DFT results

When a Hf dopant on a Ti site (HfTi) (site 4 of 4) in Ti4Ru2NiAl9 (P4mm) (on 1 of 8 sublattice sites) is calculated with HSE06, the density of states N(E) averaged over approximately EF ± 0.4 eV is 0.478 states/eV per atom.

When Pd substituting for Rh in RhNi3Al4 (P4/mmm) (1 in 4) is calculated with r²SCAN+SOC, the density of states N(E) averaged over approximately EF ± 0.4 eV is 0.420 states/eV per atom.

We ran HSE06 on a neutral Si vacancy (site 11 of 15) in SnSi15 (P3m1) (64-atom cell) and found that its density of states N(E) averaged over approximately EF ± 0.4 eV is 0.071 states/eV per atom.

We ran PBEsol on a neutral Ti antisite on the Al site (TiAl) in TiMo5PtAl (Pmm2) (periodic cell with 32 atoms) and found that its density of states N(E) averaged over approximately EF ± 0.4 eV is 0.901 states/eV per atom.

When Ti substituting for Zr in ScZrGa4 (F-43m) (1 in 4) is calculated with HSE06, the density of states N(E) averaged over approximately EF ± 0.4 eV is 0.341 states/eV per atom.

We ran PBEsol on a neutral Ga vacancy defect (VGa) (site 1 of 4) in La2AgGa10 (C2/m) (periodic cell with 26 atoms) (remark: doubtful: the k-mesh, or the interpolation on it, may be too coarse) and found that its density of states N(E) averaged over approximately EF ± 0.4 eV is 0.338 states/eV per atom.

We ran MS-B86bl on a neutral Zr vacancy defect (VZr) (next to 6 N) in Zr8Ge2C3N3 (P-3m1) (periodic cell with 48 atoms) and found that its density of states N(E) averaged over approximately EF ± 0.4 eV is 0.279 states/eV per atom.

We ran HSE06 on V4InAlC2 (P-6m2) and found that its density of states N(E) averaged over approximately EF ± 0.4 eV is 0.443 states/eV per atom.

We ran PBEsol on an Au dopant on a Ni site (AuNi) (site 1 of 2) in Co7PdNi2 (P3m1) (25% Au-doped) and found that its density of states N(E) averaged over approximately EF ± 0.4 eV is 0.965 states/eV per atom, its DOS spin polarization near EF is -61.86 %, its total magnetization of the cell is 26.37 μB and its largest on-site spin moment is 1.788 μB.

When an As dopant on a Fe site (AsFe) (next to 4 Fe and 4 Si) in gupeiite (triiron silicide) (on 1 of 24 sublattice sites) is calculated with LDA, the density of states N(E) averaged over approximately EF ± 0.4 eV is 0.967 states/eV per atom, the DOS spin polarization near EF is 5.30 %, the total magnetization of the cell is 36.84 μB and the largest on-site spin moment is 2.460 μB.

When Pt6Cu5As (Immm) is calculated with PBEsol, the density of states N(E) averaged over approximately EF ± 0.4 eV is 0.480 states/eV per atom.

When neutral interstitial Ni (Ni(i)) in Ni3Cu3S8 (R-3m) (periodic cell with 28 atoms) is calculated with PBEsol, the density of states N(E) averaged over approximately EF ± 0.4 eV is 0.663 states/eV per atom.

When δ-Pd2Al3 is calculated with PBEsol, the density of states N(E) averaged over approximately EF ± 0.4 eV is 0.237 states/eV per atom.

We ran r2SCAN on a sheet of Ti2SiAsTe2 and found that its density of states N(E) averaged over approximately EF ± 0.4 eV is 0.326 states/eV per atom.

When WCr2 (P63/mmc) is calculated with r²SCAN+rVV10, the density of states N(E) averaged over approximately EF ± 0.4 eV is 1.211 states/eV per atom.

We ran HSE12 on Ta substituting for Ti in CrTi2Ge2 (P4/mbm) (1 in 12) and found that its density of states N(E) averaged over approximately EF ± 0.4 eV is 0.271 states/eV per atom.

We ran r²SCAN+SOC on a Ta dopant on a Sc site (TaSc) in ScPdIn5 (P4/mmm) (on 1 of 4 sublattice sites) and found that its density of states N(E) averaged over approximately EF ± 0.4 eV is 0.415 states/eV per atom.

We ran r2SCAN on a Mo dopant on a W site (MoW) (14-fold site) in Ta3W4Cr (P4/mmm) (on 1 of 16 sublattice sites) and found that its density of states N(E) averaged over approximately EF ± 0.4 eV is 0.555 states/eV per atom.

We ran rVV10 on a Pd dopant on a Ru site (PdRu) (site 2 of 3) in Ru5NiAl6 (P4/mmm) (on 1 of 20 sublattice sites) and found that its density of states N(E) averaged over approximately EF ± 0.4 eV is 0.610 states/eV per atom.

We ran r2SCAN on Hf substituting for Ti in TiBiAl2O6 (R3) (1 in 4) (remark: doubtful) and found that its density of states N(E) averaged over approximately EF ± 0.4 eV is 0.141 states/eV per atom.

We ran LDA on a Nb dopant on a Zr site (NbZr) in ZrNiCuSi2 (I-4m2) (on 1 of 5 sublattice sites) and found that its density of states N(E) averaged over approximately EF ± 0.4 eV is 0.295 states/eV per atom.

When Mg4ScSe5 (I4/mmm) is calculated with LDA, the density of states N(E) averaged over approximately EF ± 0.4 eV is 0.265 states/eV per atom.

When a neutral Ni vacancy defect (VNi) (site 2 of 3) in CoNi3CuAl5 (P4mm) (periodic cell with 40 atoms) is calculated with r2SCAN, the density of states N(E) averaged over approximately EF ± 0.4 eV is 0.342 states/eV per atom, the DOS spin polarization near EF is 1.70 %, the total magnetization of the cell is 2.875 μB and the largest on-site spin moment is 0.860 μB.

When CaInN (P4/nmm) is calculated with PBEsol, the density of states N(E) averaged over approximately EF ± 0.4 eV is 0.111 states/eV per atom.

When a P dopant on a N site (PN) in Ba3NiN2O (P4/mmm) (on 1 of 8 sublattice sites) is calculated with PBEsol (remark: doubtful: the cells may be in different spin or electronic states, so their differences needn't come from the stated change), the density of states N(E) averaged over approximately EF ± 0.4 eV is 0.305 states/eV per atom, the DOS spin polarization near EF is 8.96 % and the total magnetization of the cell is 3.973 μB.

We ran r²SCAN+rVV10 on Mg4La2PdAu (Amm2) and found that its density of states N(E) averaged over approximately EF ± 0.4 eV is 0.568 states/eV per atom.

We ran rVV10 on Nb3WSeTe7 (Cm) and found that its density of states N(E) averaged over approximately EF ± 0.4 eV is 0.658 states/eV per atom.

When a neutral Si-on-Ru antisite in CaRuIrSi2 (I-4m2) (25-atom cell) is calculated with r²SCAN+SOC, the density of states N(E) averaged over approximately EF ± 0.4 eV is 0.387 states/eV per atom.

We ran HSE06+D3(BJ) on As substituting for S (site 6 of 7) in W2V2S7Se (P3m1) (1 in 21) and found that its density of states N(E) averaged over approximately EF ± 0.4 eV is 0.153 states/eV per atom, its DOS spin polarization near EF is 31.68 %, its total magnetization of the cell is 5.151 μB and its largest on-site spin moment is 1.164 μB.

When a S dopant on an O site (SO) in Zr9Mo4O3 (P63/mmc) (on 1 of 6 sublattice sites) is calculated with HSE06, the density of states N(E) averaged over approximately EF ± 0.4 eV is 0.471 states/eV per atom.

We ran r2SCAN on a neutral Al vacancy defect (VAl) (10-fold site) in SrAl (Cmcm) (periodic cell with 32 atoms) and found that its density of states N(E) averaged over approximately EF ± 0.4 eV is 0.679 states/eV per atom.

We ran r²SCAN+SOC on Hf substituting for Ca (next to 3 Ir and 10 Sn) in Ca2RuIrSn4 (Amm2) (1 in 8) and found that its density of states N(E) averaged over approximately EF ± 0.4 eV is 0.423 states/eV per atom.